Compound & System & Theory & Remark & Average Zn 2p binding energy shift of the 5 Zn atoms coordinated by 5 O, with respect to the Zn average in the defect-free film [eV] \\
\hline
amorphous InGaZnO4 & random atom, defect-free & r2SCAN ΔSCF & not checked against measurements; a learned potential made the glass & -0.08 \\